First-principles data

SbAs3O6 (P4332) was studied in r²SCAN+rVV10, where its density equals 4.50 g/cm³, its energy above competing phases equals 10 meV/atom and its cohesive energy equals 4.24 eV/atom. Within r2SCAN, the (111) orthorhombic LaRu₂SnN surface (Cmcm) is found to have a surface energy of 1.42 J/m2. Within r²SCAN+U with 4 eV on Ni, monoclinic Li₂NiO₃ (C2/m) (element: O, u: Ni 4) is found to have an energy of a vacancy of O in a face of 0.09 eV. Within HSE06, LaAl3O6 (C2/c) is found to have a net moment of 0.00 μB/atom.